Computed values

We ran HSE06 on the beryllium-phosphorus pair (Be_{Si}–P_{C}) in 4H-SiC (most stable configuration of each charge state) (remark: the spin is unsure; it may have changed its form; a charge isn't stable at this strain; not checked against measurements) and found that its transition level above the valence band top at +2% biaxial strain in the (001) plane (+1/0) is -0.032 eV.